Calculated properties

europium molybdenum fluoride (EuMoF6) in R-3
functional: HSE06
largest unsigned sphere-projected magnetic moment among europium sites: 5.96 Bohr magnetons
largest unsigned sphere-projected magnetic moment among molybdenum sites: 1.67 Bohr magnetons

LiV(HPO4)2 in P21212
functional: HSE06
largest unsigned sphere-projected magnetic moment among vanadium sites: 1.56 Bohr magnetons

calcium niobium selenide (CaNb4Se8) in C2/m
functional: HSE06
largest unsigned sphere-projected magnetic moment among niobium sites: 0.46 Bohr magnetons

CsCoSbCl6 in P312
functional: HSE06
largest unsigned sphere-projected magnetic moment among cobalt sites: 2.69 Bohr magnetons

CaV3O(PO4)3 in P21
functional: HSE06
largest unsigned sphere-projected magnetic moment among vanadium sites: 1.59 Bohr magnetons

CsErMnCl6 in P312
functional: HSE06
remark: 4f moments left out
largest unsigned sphere-projected magnetic moment among manganese sites: 4.51 Bohr magnetons

yttrium chromium oxide (YCrO4) in I4122
functional: HSE06
largest unsigned sphere-projected magnetic moment among chromium sites: 0.79 Bohr magnetons

NaSmCoWO6 in P21
functional: HSE06
remark: 4f moments left out
largest unsigned sphere-projected magnetic moment among cobalt sites: 2.62 Bohr magnetons

nickel gallium antimonide (Ni6GaSb) in P4/mmm
functional: HSE06
largest unsigned sphere-projected magnetic moment among nickel sites: 0.85 Bohr magnetons

barium gallium nitride (BaGaN) in Cm
functional: HSE06
largest unsigned sphere-projected magnetic moment among nitrogen sites: 0.26 Bohr magnetons

Ba2AuP3 in Fmmm
functional: HSE06
largest unsigned sphere-projected magnetic moment among phosphorus sites: 0.21 Bohr magnetons

La3Fe2Cr2CmO12 in Pmm2
functional: HSE06
maximum magnitude of the sphere-integrated Cm moment: 6.56 Bohr magnetons
largest unsigned sphere-projected magnetic moment among iron sites: 3.96 Bohr magnetons
largest unsigned sphere-projected magnetic moment among chromium sites: 2.37 Bohr magnetons

lead iron chromium fluoride (PbFeCr2F8) in P-1
functional: HSE06
largest unsigned sphere-projected magnetic moment among iron sites: 3.48 Bohr magnetons
largest unsigned sphere-projected magnetic moment among chromium sites: 3.07 Bohr magnetons

C26H30Cu2N4O10 in P-1
functional: HSE06
largest unsigned sphere-projected magnetic moment among copper sites: 0.76 Bohr magnetons

strontium rhodium tin oxide (Sr2RhSnO6) in P21/c
functional: HSE06
largest unsigned sphere-projected magnetic moment among rhodium sites: 0.58 Bohr magnetons

cesium calcium vanadium chloride (Cs2CaVCl6) in Fm-3m
functional: HSE06
largest unsigned sphere-projected magnetic moment among vanadium sites: 2.51 Bohr magnetons

Cs2PtF5 in P4/mmm
functional: HSE06
largest unsigned sphere-projected magnetic moment among platinum sites: 0.46 Bohr magnetons

Cu2CrTi3(PO4)6 in R3
functional: HSE06
largest unsigned sphere-projected magnetic moment among chromium sites: 2.42 Bohr magnetons
largest unsigned sphere-projected magnetic moment among copper sites: 0.53 Bohr magnetons

CoMn2Fe3(PO4)6 in P1
functional: HSE06
largest unsigned sphere-projected magnetic moment among iron sites: 4.00 Bohr magnetons
largest unsigned sphere-projected magnetic moment among manganese sites: 3.48 Bohr magnetons
largest unsigned sphere-projected magnetic moment among cobalt sites: 3.08 Bohr magnetons
largest unsigned sphere-projected magnetic moment among oxygen sites: 0.13 Bohr magnetons

RbFe(HPO3)2 in P63mc
functional: HSE06
largest unsigned sphere-projected magnetic moment among iron sites: 4.13 Bohr magnetons

GeIrO4 in Cmmm
functional: HSE06
largest unsigned sphere-projected magnetic moment among iridium sites: 0.49 Bohr magnetons

CsFePO4·6H2O in Imm2
functional: HSE06
largest unsigned sphere-projected magnetic moment among iron sites: 3.51 Bohr magnetons

rubidium cobalt fluoride (Rb3Co2F7) in I4/mmm
functional: HSE06
largest unsigned sphere-projected magnetic moment among cobalt sites: 2.64 Bohr magnetons

nickel tantalum oxide (Ni4Ta2O9) in P-3c1
functional: HSE06
largest unsigned sphere-projected magnetic moment among nickel sites: 1.72 Bohr magnetons